* Zn6S5Te (C2): DFT (LDA) m$_{e}$* 0.13 mₑ
* ScTi$_{2}$N$_{2}$ (No. 71), (100) slab, 9.3 Å film: DFT-PBEsol workfunction 3.13 eV
* Hf$_{3}$Ti$_{2}$In$_{3}$ (No. 193), Mg incorporated on the In sublattice (MgIn), 8.33% Mg: DFT-r2SCAN N(E) within ~0.4 eV of E$_{F}$ 1.025 states/eV per atom
* Ca4Ag2ZnGa (R-3m): DFT-HSE06 theoretical E$_{gap}$ 0.00 eV
* ordered CdS$_{0.25}$Se$_{0.75}$ (No. 156), Ga incorporated on the Cd sublattice (GaCd) (site 3 of 8), 1 in 24: DFT-HSE06 (remark: doubtful: it includes the strain energy of another functional's geometry) ΔE$_{sub}$ 1.09 eV
* SrIn$_{5}$ (No. 191), (11$\bar{2}$0) slab, 10.3 Å film: DFT-r2SCAN (remark: doubtful) N(E) within ~0.2 eV of E$_{F}$ 0.448 states/eV per atom
* ordered Rb$_{0.8}$K$_{0.2}$I (No. 139), (110) slab, 14.5 Å film: DFT (LDA) (remark: doubtful: it includes the strain energy of another functional's geometry) E$_{surf}$ 0.13 J m⁻²
* InGa3P3As (Amm2), neutral P-on-In antisite, 32-atom cell: revPBE0 (remark: doubtful) theoretical widest gap in the density of states around E$_{F}$ 1.006 eV
* WGe$_{2}$ (tungsten digermanide) (No. 139), Mn incorporated on the Ge sublattice (MnGe), 1 in 18: OFR2 (remark: doubtful: it includes the strain energy of another functional's geometry) ΔE$_{sub}$ 0.44 eV
* ordered Ba$_{2}$Si$_{0.5}$Ge$_{0.5}$ (No. 166), (11$\bar{2}$0) slab, 13.9 Å film: HISS+SOC theoretical smallest valence-to-conduction band gap at the same k-point 0.240 eV
* Nb$_{2}$Si$_{3}$C$_{5}$ (No. 156), B incorporated on the C sublattice (BC) (site 3 of 5), 1 in 20: DFT-r2SCAN ΔE$_{sub}$ 0.98 eV
* PdNiF$_{6}$ (No. 148), (11$\bar{2}$0) slab, 7.4 Å film: PBEsol+U net magnetic moment μ 0.25 μ_B/atom